Calculated properties

Compound; Case; Functional; Remark; Shortest bond from adsorbate P to surface Zn [Å]; Largest change in P-H bond length on adsorption [Å]
PH3 on clean amorphous InGaZnO4; undissociated, 0.86 molecules/nm²; r2SCAN+rVV10; one small patch, and a learned potential made the glass; 2.38; -0.017